Calculated properties

Crystal	Theory	Remark	n-type barrier height [eV]	p-type barrier height [eV]
La₂BiO₂(101) [I4/mmm]/LaOF(101) [P4/nmm] interface	r2SCAN+rVV10 with HSE06 band edges	this method failed a lab check: a barrier's change between two metals on one substrate	1.83	4.56